DFT results

With rev-vdW-DF2, we obtain for ordered W$_{0.5}$Mo$_{0.5}$STe (space group Cm) (-0.75% (100) biaxial strain) a directional harmonic mean hole mass ⟨1/m$_{h}$*⟩⁻¹ of 1.747 m_e, an energy relative to the unstrained structure of 1.564 meV atom⁻¹ and a mean in-plane stress σ$_{∥}$ (positive = tensile) of -1.362 GPa. With r2SCAN+rVV10, we obtain for a freestanding sheet of ordered GeSe$_{0.5}$Te$_{0.5}$ (uniaxial strain of +2% in the sheet plane, transverse to the shortest primitive vector, no Poisson relaxation) a nearest-neighbor distance averaged over all atoms of 2.612 Å, an out-of-plane distance between the outermost atoms of 8.750 Å and a shortest bond length from Te to its first coordination sphere of 2.759 Å. With LDA, we obtain for Cd3GaC (space group Pm-3m) a calculated energy band gap of 0.00 eV. Calculations on HfSnS2Se2 (space group P3m1) with r2SCAN+D3(BJ) yield an average volume per atom of 24.2 Å³ per atom. Calculations on rock-salt magnesium telluride (under biaxial strain of +1.5% in the (001) plane, other dimensions fixed) with PET-OMAD-S+D3(BJ) (machine-learned potential) yield an energy relative to the unstrained structure of 4.298 meV atom⁻¹ and a mean in-plane stress σ$_{∥}$ (positive = tensile) of 1.786 GPa. Calculations on PbGe3Se4 (space group Pm) with r²SCAN (remark: doubtful: it includes the strain energy of another functional's geometry) yield an enthalpy of formation of -0.30 eV/atom. With GGA-PBEsol, we obtain for magnesium monosulfide (space group P6$_{3}$mc) a calculated energy band gap of 3.33 eV. With GGA-PBEsol, we obtain for CdB$_{2}$HfO$_{6}$ (space group R$\bar{3}$) (pressure: 3 GPa) a calculated minimum direct band gap of 4.631 eV.